Formula	Space group	Method	Nearest neighbours (Co–O) [Å]	Nearest neighbours (Na–O) [Å]
Na₂CoO₃	#12	r²SCAN+U	1.86	2.20